orthorhombic copper(II) sulphide (001) (Cmcm, orthorhombic) (21.9 Å thick film) was studied in DFT (PBE), where its density of states within about 0.2 eV of the Fermi level equals 0.255 states/eV per atom. rhombohedral elemental bismuth (10-11) (11.3 Å thick film) was studied in BLYP (remark: doubtful), where its density of states within about 0.2 eV of the Fermi level equals 0.183 states/eV per atom. The (100) surface of V3B2 (P4/mbm) (11.5 Å film) was studied in DFT (PBE), where its density of states within about 0.2 eV of the Fermi level equals 0.636 states/eV per atom. A 2D sheet of 1T-Nb2CS2 (layer number N = 1) was studied in PBE+D3(BJ) (remark: doubtful: the k-mesh, or the interpolation on it, may be too coarse), where its density of states within about 0.2 eV of the Fermi level equals 0.244 states/eV per atom. PtCu3 (111) (Pm-3m, cubic) (8.6 Å thick film) was studied in RPBE, where its density of states within about 0.2 eV of the Fermi level equals 0.363 states/eV per atom. Within DFT (r2SCAN), a thin (001)-oriented layer of ordered Hf0.5Zr0.5Si (approximately 12 Å thick, indexed in the unit cell of the ordered structure) is found to have a density of states within about 0.2 eV of the Fermi level of 0.538 states/eV per atom. PtPd3Te4 (10-10) (P-3m1, trigonal) (7.2 Å thick film) was studied in DFT (r2SCAN), where its density of states within about 0.2 eV of the Fermi level equals 0.445 states/eV per atom. B2 AgLi (110) (13.5 Å thick film) was studied in rSCAN, where its density of states within about 0.2 eV of the Fermi level equals 0.301 states/eV per atom.